Computed values

Stillinger-Weber (force field) run on Cd5Zn2Se7 [R3m, rhombohedral], +1.5% biaxial strain in the (0001) plane, other dimensions held finished: E_strain = 5.169 meV per atom, average in-plane normal stress (+ tensile, − compressive) = 2.063 GPa
PBEsol run on AgZn5 [Cmmm, orthorhombic], +1.2% biaxial strain in the (001) plane (remark: doubtful) finished: E_strain = 1.167 meV per atom
PBEsol run on In6S7 [P21/m], -2.25% biaxial strain in the (010) plane finished: E_strain = 6.489 meV per atom, average in-plane normal stress (+ tensile, − compressive) = -1.991 GPa
PET-OMat-S (machine-learned potential) run on BaEuCu2Se2F2 [P4mm, tetragonal], +1% biaxial strain in the (001) plane finished: E_strain = 1.065 meV per atom, average in-plane normal stress (+ tensile, − compressive) = 0.826 GPa
r2SCAN run on Ba5As3 [P63/mcm, hexagonal], +4.5% biaxial strain in the (0001) plane, other dimensions held (remark: doubtful) finished: E_strain = 39.05 meV per atom
r2SCAN run on tiemannite (mercury selenide), +4.5% shear strain between [001] and [110] finished: E_strain = 3.890 meV per atom, shear component of the stress tensor = 0.947 GPa
r2SCAN run on Cu4P3S4 [P-1, triclinic], -1.6% biaxial strain in the (001) plane finished: E_strain = 3.005 meV per atom, average in-plane normal stress (+ tensile, − compressive) = -1.689 GPa
PBEsol run on MgPb3Sn2S6 [P3m1, trigonal], -1.5% biaxial strain in the (0001) plane, other dimensions held finished: E_strain = 4.801 meV per atom, average in-plane normal stress (+ tensile, − compressive) = -2.071 GPa
PET-MAD-S 1.6 (machine-learned potential) run on ordered Hg0.5Cd0.5Se0.5Te0.5 [P3m1, trigonal], +1.2% uniaxial strain along [1-100] finished: E_strain = 0.377 meV per atom, tension-positive uniaxial stress = 0.369 GPa
PET-OMat-S (machine-learned potential) run on Zn3Al2S5Se [R3, rhombohedral], +3% biaxial strain in the (0001) plane, other dimensions held finished: E_strain = 13.07 meV per atom, average in-plane normal stress (+ tensile, − compressive) = 2.945 GPa
MEAM (force field) run on TiAl2 [I41/amd, tetragonal], +3% biaxial strain in the (001) plane finished: E_strain = 17.37 meV per atom, average in-plane normal stress (+ tensile, − compressive) = 5.313 GPa
SevenNet-0 (machine-learned potential) run on Cu3AgPb2Te6 [P1, triclinic], +3% uniaxial strain along [001] finished: E_strain = 0.874 meV per atom, tension-positive uniaxial stress = 0.299 GPa